compound; symmetry; functional; result
YIrIn4Ga; P4/mmm; r²SCAN; "average QTAIM charge of Y 1.50 e; average QTAIM charge of Ir -1.38 e; average QTAIM charge of In 0.13 e; average QTAIM charge of Ga -0.65 e"
C₁₃H₁₇N₃O₄; P-1; r2SCAN+rVV10; "average QTAIM charge of C 0.32 e; average QTAIM charge of H 0.08 e; average QTAIM charge of O -0.85 e; average QTAIM charge of N -0.71 e"
AuI₄KO₁₂; P1; r²SCAN; "average QTAIM charge of K 0.90 e; average QTAIM charge of Au 1.29 e; average QTAIM charge of I 2.68 e; average QTAIM charge of O -1.08 e"
CaMnS₃Sr; Pnma; r²SCAN; "average QTAIM charge of Sr 1.53 e; average QTAIM charge of Ca 1.54 e; average QTAIM charge of Mn 1.14 e; average QTAIM charge of S -1.40 e"
AgMg₃Y₂; Pmm2; r²SCAN; "average QTAIM charge of Y 1.17 e; average QTAIM charge of Ag -2.28 e"
F₆GeMn; R-3; r2SCAN+U; "average QTAIM charge of Mn 1.71 e; average QTAIM charge of Ge 2.82 e; average QTAIM charge of F -0.76 e"
Al₂B₂Cr₂Ir; Cmmm; r²SCAN; "average QTAIM charge of Cr 0.50 e; average QTAIM charge of Ir -2.85 e; average QTAIM charge of Al 2.13 e; average QTAIM charge of B -1.20 e"
BeF₄InTl; P2₁/m; r²SCAN; "average QTAIM charge of Tl 0.86 e; average QTAIM charge of Be 1.78 e; average QTAIM charge of In 0.89 e; average QTAIM charge of F -0.88 e"
Ag(C2H6N2S)(CN); P-1; r2SCAN+rVV10; "average QTAIM charge of Ag 0.47 e; average QTAIM charge of C 0.74 e; average QTAIM charge of N -1.37 e; average QTAIM charge of H 0.27 e; average QTAIM charge of S -0.22 e"
Sc₂Y₆Zn; P4₂/mnm; r²SCAN; "average QTAIM charge of Y 0.72 e; average QTAIM charge of Sc -1.09 e; average QTAIM charge of Zn -2.11 e"
Cr₅GaIr₆; Immm; r²SCAN; "average QTAIM charge of Cr 0.99 e; average QTAIM charge of Ir -0.94 e; average QTAIM charge of Ga 0.67 e"
DyZn₁₂; I4/mmm; r²SCAN; "average QTAIM charge of Dy 1.50 e; average QTAIM charge of Zn -0.13 e"
Na5Mo2F13; C2/m; r2SCAN+U; "average QTAIM charge of Na 0.91 e; average QTAIM charge of Mo 2.62 e; average QTAIM charge of F -0.75 e"
AmO₄Sb; P2₁/c; r²SCAN; "average QTAIM charge of Am 2.16 e; average QTAIM charge of Sb 3.08 e; average QTAIM charge of O -1.31 e"
Sc2MgZr4; Cmmm; r²SCAN; "average QTAIM charge of Sc 0.62 e; average QTAIM charge of Mg 1.11 e; average QTAIM charge of Zr -0.58 e"
RbVBr5; Imm2; r2SCAN+U+rVV10; "average QTAIM charge of Rb 0.88 e; average QTAIM charge of V 1.70 e; average QTAIM charge of Br -0.51 e"